Computed values

When rhombohedral Cl3NaSn (space group R3c, no. 161) is calculated with DFT-PBEsol, the formation energy is -1.37 eV/atom.

When cubic Al2Mg6N (space group Fm-3m, no. 225) is calculated with PET-OMat-S (machine-learned potential), the formation energy is -0.17 eV/atom.

When tetragonal BaGeIn4Si2 (space group P4/mmm, no. 123) is calculated with DFT-PBEsol, the formation energy is -0.07 eV/atom.

When YAuSi (space group P63mc) is calculated with DFT-PBEsol, the formation energy is -0.90 eV/atom.

When monoclinic BeCd2MgTe4 (space group Pm, no. 6) is calculated with DFT (LDA) (remark: doubtful: it includes the strain energy of another functional's geometry), the formation energy is -0.41 eV/atom.

We ran PET-MAD-S 1.6 (machine-learned potential) on orthorhombic PdSb2 (space group Pnnm, no. 58) and found that its formation energy is -0.33 eV/atom.

When orthorhombic InK3P2 (space group Ibam, no. 72) is calculated with DFT-PBEsol, the formation energy is -0.39 eV/atom.

We ran SevenNet-0 (machine-learned potential) on tetragonal Au2CuSc3 (space group P4/mmm, no. 123) and found that its formation energy is -0.65 eV/atom.